## diphosphorus trioxide (P2O3) (P-1), (013) surface
r²SCAN+rVV10 results
surface energy per unit area: 0.82 J m-2

## scandium hafnium nitride Sc2HfN (R-3m), (0001) surface
r²SCAN results
surface energy per unit area: 1.20 J m-2

## sodium nickel oxide Na2Ni3O7 (P-1)
GGA-PBEsol results
bulk modulus: 79 GPa

## niobium ruthenium tungsten sulfide NbRuW17S35 (P3m1)
r²SCAN+rVV10 results
remark: the magnetic order is undecided
largest site-resolved magnetic moment: 2.17 μ_B
μ_0M: 0.03 T
energy of the lowest non-ferromagnetic order relative to the ferromagnetic state: 0.0 meV per magnetic atom

## CsSn7Se8S6 (P-3)
r²SCAN+rVV10 results
Wulff-averaged surface energy: 0.18 J m-2
fraction of the Wulff shape covered by the predominant {hkl} family: 56 %
flatness of the Wulff polyhedron: 3.45
elongation ratio of the Wulff shape: 1
energy of formation of a 5 nm nanocrystal: -0.463 eV atom⁻¹

## ordered Cd0.5Zn0.5O(11-26) (R-3m)
r²SCAN results
surface energy per unit area: 0.95 J m-2

## Cu2Hg2Be3SiTe8 (C2)
HSE results
calculated band gap E_g: 0.66 eV

## lutetium scandium aluminum oxide LuScAl2O6 (P2_1/m), (121) surface, against: InP
r²SCAN results
IE (semilocal DFT): 7.41 eV
E_vac − E_CBM (semilocal DFT): 2.00 eV

## CdNiTi2O7 (Cmcm)
r²SCAN results
enthalpy of formation: -2.25 eV atom⁻¹

## scandium cobalt germanide ScCoGe (I4/mmm)
r²SCAN results
enthalpy of formation: -0.64 eV atom⁻¹

## Cs-Ti-Bi compound CsTi11Bi3 (P-3m1)
r²SCAN+rVV10 results
Wulff-averaged surface energy: 0.41 J m-2
fraction of the Wulff shape covered by the predominant {hkl} family: 81 %
flatness of the Wulff polyhedron: 7.53
elongation ratio of the Wulff shape: 1
degree of sphericity of the equilibrium crystal habit: 0.51
energy of formation of a 5 nm nanocrystal: -0.038 eV atom⁻¹

## silver gallium oxide Ag2GaO3 (C2/m)
r²SCAN results
enthalpy of formation: -0.96 eV atom⁻¹